Simulation summary

| Compound | Symmetry | Case | Method | Result |
|---|---|---|---|---|
| KLaTc2O6 | Fm-3m | - | DFT-r2SCAN | volume 12 Å³ per atom |
| Ag2PbO2 | C2/c | - | r2SCAN+rVV10 | density 8.85 g/cm³; cohesive energy 3.67 eV/atom |
| Ba₂TaRhSe₆ (barium tantalum rhodium selenide) | P3̄m1 | start: r²SCAN | GW (G0W0@r2SCAN) | calculated band gap 1.2 eV |
| Th₂N₂Te | I4/mmm | - | DFT-HSE06 | calculated least direct gap 2.34 eV |